DFT results

Ti5Mo3 (Pmm2), Ta_{Ti} defect (site 1 of 4), 1 out of 20
functional: DFT-r2SCAN
substitution energy: -0.10 eV

MgRh2Pt (P4/mmm), Pb substituting for Mg, 1 in 8
functional: r2SCAN+SOC
near-Fermi-level density of states (DOS, window half-width ≈ 0.4 eV): 0.824 states/eV per atom